Calculated properties

[PBEsol on HSE06 geometries] 4H-silicon carbide [P63mc, #186], complex of vanadium incorporated on the Si sublattice and the C self-interstitial, 4H polytype, charge +2, spin 1/2, on the quasi-cubic site of Si, about Cs symmetry, nucleus: Si with 4 C at 1.87 to 1.90 Å, 4.09 Å from the atom with the most spin, mean of 2 alike (remark: the isotropic part lacks core polarization): isotropic hyperfine constant a(²⁹Si) = -12.2 MHz, b(²⁹Si) (A∥ = a + 2b) = -2.36 MHz
[PBEsol on HSE06 geometries] silicon (Si), substitutional S, charge +1, spin 1/2, about Td symmetry, nucleus: Si with 4 Si at 2.34 to 2.37 Å, 2.34 Å from the atom with the most spin, mean of 12 alike (remark: the isotropic part lacks core polarization): isotropic hyperfine constant a(²⁹Si) = 3.79 MHz, b(²⁹Si) (A∥ = a + 2b) = 0.09 MHz